Calculated properties

Crystal, Space group, Case, Method, Median mean free path of heat-carrying phonons [nm], Median vg (heat carriers) [km/s], Median phonon lifetime (heat-carrying modes) [ps]
gamma-Y2Si2O7, P2_1/c, at 300 K, r2SCAN meta-GGA, 34, 3.4, 8.7
Rb2LiAsO4, Cmc21, at 300 K, r2SCAN meta-GGA, 5.2, 1.8, 2.7